Simulation summary

fluorinated wurtzite ZnO(10-10), with 11.9 F per nm², surface F atom (bonded to Hf of the adsorbate; level with the adsorbate-free surface's top heavy atom) beside reacted HfCl4 (split into Cl3Hf (on F, O and Zn) and Cl (on Zn)), coverage 0.75 per nm² by HSE06 ΔSCF on r2SCAN+rVV10 geometries (remark: its lab check passed, but had no case like this; the surface is metastable, as it has a lower form; other products may be lower) → F 1s XPS peak position on a binding-energy scale zeroed at the adsorbate-free surface's vacuum level and calibrated with one measured line 691.72 eV
GaN constrained to the flat-layered hexagonal structure and containing 12.5% Mg on a cation basis plus compensating V_N on 4.17% of the N sublattice, stress-free, one quasi-random Ga42Mg6N46 cell by r2SCAN+rVV10 (remark: not checked against measurements) → unit-cell parameter a 3.354 Å, lattice parameter c 4.586 Å
reaction [Ru(NH3)(H2O)5]²⁺ + NH3 ⇌ [Ru(NH3)2(H2O)4]²⁺ + H2O in aqueous solution by DLPNO-CCSD(T)/CBS//B3LYP-D4 plus ωB97M-V/SMD solvation with no outer waters (remark: the same calculation in ωB97M-V/SMD missed its lab check; the method's mean absolute error on like measurements is 9.5 log units) → log K for binding at 25 °C 9.1
aqueous oxidation of the Si-Si bond of SiH3-SiH3 (a cluster model of silicon) by peracetic acid with HF, 3 further explicit waters, etchant at 1 mol/L, its parts already together, one-step oxidation by PBE0-D3(BJ)/SMD//B3LYP-D4 (remark: this method missed its lab check; the change with temperature is unreliable) → log10 of the reaction rate per bond in 1/s from the Eyring equation at 80 °C with the preassociated etchant complex at 1 M -4.1